Simulation summary

[r²SCAN+rVV10] monoclinic Pb4SeCl6 in Cm: Vzz at the Se nucleus = 8.04 ×10²¹ V/m², selenium electric field gradient (EFG) asymmetry parameter = 0.99
[DFT-r2SCAN] rhombohedral CaIr3Ge7 in R-3c: Vzz at the Ca nucleus = 1.35 ×10²¹ V/m², calcium electric field gradient (EFG) asymmetry parameter = 0.00, abs(CQ) for Ca = 1.33 MHz, highest ν_NQR(Ca) = 0.285 MHz
[r²SCAN+rVV10] monoclinic Ba8ZnN2 in C2/m: formation energy = -0.32 eV per atom
[DFT-r2SCAN] tetragonal LaRhAl4Si2 in P4/mmm: average volume of lanthanum atoms by Bader partitioning = 21.8 Å3, average volume of rhodium atoms by Bader partitioning = 36.9 Å3, average volume of aluminum atoms by Bader partitioning = 8.2 Å3, average volume of silicon atoms by Bader partitioning = 26.9 Å3